First-principles data

Calculations on Sb on ZnSe(001) with r2SCAN meta-GGA yield an interfacial energy of 0.69 J/m².
With r²SCAN+rVV10 with HSE06 band edges, we obtain for Pnma Co2Si(101) on P21/m ZrSe3(001) (remark: this method failed a lab check: a barrier's change between two metals on one substrate) an E$_c$ − E$_F$ at the interface of 0.09 eV and an E$_F$ − E$_v$ at the interface of 0.86 eV.
Calculations on R-3m B13C2(0001) on Pmc21 InGaN2(010) [wurtzite (10-10)] with r²SCAN+rVV10 with HSE06 band edges (remark: this method failed a lab check: a barrier's change between two metals on one substrate) yield an E$_c$ − E$_F$ at the interface of -0.19 eV and an E$_F$ − E$_v$ at the interface of 1.79 eV.
With r²SCAN+rVV10 with HSE06 band edges, we obtain for I41/amd YSi2(001) on P4/nmm SnO(001) (remark: this method failed a lab check: a barrier's change between two metals on one substrate) an E$_c$ − E$_F$ at the interface of -0.03 eV and an E$_F$ − E$_v$ at the interface of 0.27 eV.